HISS run on ClF6K (R-3), +0.75% strain applied along the [11-20] axis finished: calculated lowest direct bandgap = 4.932 eV
DFT (PBEsol) run on CrNi5 (Cmmm) finished: total magnetic moment per atom = 0.2 μ_B/atom
PET-OMat-S (machine-learned potential) run on IrMoPtW (Pmmm) finished: frequency of the lowest Γ-point optical mode (negative values denote imaginary frequencies) = 82.52 cm-1
revPBE0 run on I6VZr (P-31m) (remark: not the ground state) finished: total magnetic moment per atom = 0.4 μ_B/atom
DFT (r2SCAN) run on Ag2LaSi2 (Fmmm) finished: lattice parameter a = 6.083 Å, length of lattice vector b = 6.097 Å, length of lattice vector c = 10.66 Å, mass per unit volume = 6.899 g/cc, average nearest-neighbour interatomic distance = 2.637 Å, average distance from Ag to its 4 nearest neighbors = 2.622 Å
B1WC run on zinc blende SZn finished: calculated bandgap = 3.2 eV; vs observed: band gap = 3.84 eV (β, zincblende)
Stillinger-Weber (force field) run on Cd6SeTe5 (R3) finished: elastic stiffness c44 = 19.49 GPa, isotropic Poisson ratio (VRH) = 0.292, longitudinal sound speed in the polycrystalline material = 3.523 km/s, polycrystalline shear wave velocity = 1.908 km/s, Debye temperature ΘD from the average sound velocity = 197.9 K
DFT (PBEsol) run on LaMg (Cmcm), on the lattice of LaIn (remark: without LO-TO splitting) finished: ω_max(Γ) = 276 cm-1